DFT results

Compound; Space group; Method; Result
sphalerite-type CdTe; -; DFT-LDA; largest normal-mode wavenumber at the simulation cell's Brillouin-zone center 155.4 cm-1
Cs3BiSbBr9; P3m1; r2SCAN+D3(BJ)-ATM; "largest normal-mode wavenumber at the simulation cell's Brillouin-zone center 204.0 cm-1; mixing energy relative to Cs3Sb2Br9 and Cs3Bi2Br9 in the P-3m1 structure -0.219 meV per atom"